{"formula": "MgTe", "sg": "F-43m", "case": "+2.4% uniaxial strain along [110]", "xc": "PBEsol", "energy relative to the unstrained cell [meV/atom]": 1.795, "uniaxial stress, positive in tension [GPa]": 0.757}
{"formula": "tetragonal Sc3CoPt2", "sg": "No. 123", "xc": "SevenNet-0 (machine-learned potential)", "shear modulus (Hill average) [GPa]": 14.21, "Young's modulus (Hill average) [GPa]": 41.04, "elastic constant C11 [GPa]": 131.9, "elastic constant C12 [GPa]": 122.8, "elastic constant C13 [GPa]": 114.3, "elastic constant C33 [GPa]": 128.9}
{"formula": "monoclinic Cd2Si2P3As", "sg": "No. 5", "xc": "r²SCAN+D3(BJ)-ATM", "remark": "doubtful: it includes the strain energy of another functional's geometry", "formation energy [eV/atom]": -0.3}
{"formula": "FePd3", "sg": "P4/mmm", "xc": "r²SCAN-L", "volume [Å³/atom]": 15}
{"formula": "hexagonal NbIr3", "sg": "No. 194", "case": "in the unit cell of WIr3", "xc": "HSE06", "calculated band gap [eV]": 0.0}
{"formula": "GeSi5", "sg": "Imm2", "case": "at 4 GPa", "xc": "r²SCAN", "longest distance from Ge to its first shell of neighbours [Å]": 2.370, "change in volume [%]": -3.861}
{"formula": "Mg4HgO5", "sg": "I4/m", "xc": "HSE06", "calculated band gap [eV]": 2.1}
{"formula": "monoclinic ZnCdSn3O8", "sg": "No. 8", "case": "+1.5% [010] uniaxial strain", "xc": "PBEsol+D3(BJ)", "calculated smallest direct gap [eV]": 1.135}
{"formula": "tetragonal HfGaS", "sg": "No. 129", "xc": "r²SCAN", "formation energy [eV/atom]": -1.1}
{"formula": "tetragonal Pb2CdSSe2", "sg": "No. 107", "xc": "rev-vdW-DF2", "density of states within about 0.2 eV of the Fermi level [states/eV per atom]": 0.073}
{"formula": "CrCoNi3", "sg": "Cm", "xc": "PBEsol", "formation energy [eV/atom]": 0.0}
{"formula": "cubic Fr2MoAgCl6", "sg": "No. 225", "case": "in the unit cell of Fr2MoAgBr6", "xc": "optB88-vdW", "calculated band gap [eV]": 0.6}